Computed values

Formula  Space group  Case  Method  Remark  Result  experiment
Nb4WMo3  P4/mmm  substitutional manganese impurity at the molybdenum site (Mn_{Mo}) (site 1 of 2), 1 in every 12 substituted  PBEsol  -  DOS within ~0.4 eV of E_F 0.670 states/eV per atom  -
HfMnO4  P2/c  -  PBEsol  not the ground state  computed largest gap near E_F 0.689 eV; computed energy separation between the highest filled and lowest empty states 0.689 eV  -
LaTl5S4  C2/m  (100) surface, 16.6 Å film  r2SCAN  -  E_surf 0.09 J/m2  -
Ta2W3  Fmmm  -  HSE06  -  computed band-gap energy 0.00 eV  -
Al2TaNbO8  Cm  substitutional silicon impurity at the aluminum site (Si_{Al}) (site 1 of 2), 1 in every 8 substituted  r2SCAN  doubtful  M_tot per cell 0.333 μ_B; maximum spin magnetic moment on a single atom 0.061 μ_B  -
Mg4RhAu2Ag  R-3m  substitutional tin impurity at the magnesium site (Sn_{Mg}) (next to 3 Ag, 4 Au, 6 Mg and 1 Rh), 1 in every 16 substituted  PET-OMAD-S (machine-learned potential)  -  substitutional energy 0.47 eV  -
RuBiSb (010) surface  P21/c  6.8-Å-thick slab  HSE06  -  ionization potential (IP) 4.74 eV  -
Ta2RuSi2 (001) surface  C2/m  7.9-Å-thick slab  r2SCAN  -  mean distance to the closest neighbouring atom 2.457 Å; film thickness (nucleus to nucleus) 6.533 Å; minimum interatomic distance 2.268 Å  -
BeCN2  -  (100) film, about 9 Å thick (on the ordered crystal's own axes), with Si for the outermost C  r2SCAN  -  ionization potential (IP) 5.14 eV  -
Mg2Pt4AlSi3  P-4m2  neutral antisite silicon on the magnesium sublattice (Si_{Mg}), 40-atom host supercell  r2SCAN  -  DOS within ~0.4 eV of E_F 0.377 states/eV per atom  -
4H-Ag (11-20) surface  -  7.2-Å-thick slab  HSE06  doubtful: it includes the strain energy of another functional's geometry  E_surf 0.87 J/m2  Ag (Fm-3m): mean surface energy = 1.14 J/m²
Y4AgZn (101) surface  P4/mmm  10.2-Å-thick slab  r²SCAN+rVV10  doubtful: it includes the strain energy of another functional's geometry  E_surf 1.47 J/m2  -